Calculated properties

* Fe₃Pd₄Cu (P4/mmm, No. 123): r2SCAN maximum on-site magnetic moment 3.31 Bohr magnetons, μ0M 1.15 T, magnitude of the spin polarisation of the Fermi-level density of states 58 %, magnetic energy difference ΔE = E_other − EFM (lowest-energy other order) 4.6 meV per magnetic atom